Calculated properties

Q: What does a mean-field microkinetic model on optB88-vdW//rev-vdW-DF2 (worse than guessing on published processes) give for Ir thermal ALD on Ir(211) with Ir(C2H4)2(acac) as precursor and HCOOH as co-reactant (doses: 10 Pa for 2 s then 100 Pa for 10 s, with 5 s purges, acac: acetylacetonate) (remark: this model missed its lab check; every site acts as a step edge in the model; the model has no sink for the precursor's carbon, so any that stays limits growth; no growth of Ir, with solid C favoured; that may be false, as this functional puts deposition too far uphill)?
A: The net Ir growth per cycle at 100 °C is 0.00 atoms/nm² and the net Ir growth per cycle at 200 °C is 0.13 atoms/nm².